Calculated properties

When a surface Hf atom (bonded to 5 O and F, and to F of the adsorbate; 3.2 Å below the adsorbate-free surface's top heavy atom) beside reacted ClF3 (split into ClF2 (on Hf) and F (on Hf)) on amorphous HfO2 with 6.7 F per nm² (coverage 0.84 per nm²) is calculated with HSE06 ΔSCF on r²SCAN+rVV10 geometries (remark: its lab check passed, but had no case like this; one small patch, and a learned potential made the glass; the surface is metastable, as it has a lower form; its calibration, in a metal, may not carry over; other products may be lower; less sure for a transition metal in a compound), the core-level Hf 4f7/2 binding energy (from the vacuum level of the adsorbate-free surface, calibrated to one measured line) is 22.51 eV.